Computed values

Within r2SCAN+rVV10, a SnS-type single-layer PbSnSSe (top sublayer Sn + S, bottom sublayer Pb + Se) (fixed-cell uniform switching path, s the path length in the coordinates of every atom) (remark: not checked against measurements) is found to have an energy relative to the start at s = 0.85 Å of 24.9 meV per 4-atom cell, an energy relative to the start at s = 0.94 Å of 7.3 meV per 4-atom cell and an energy relative to the start at s = 1.04 Å of 0.0 meV per 4-atom cell.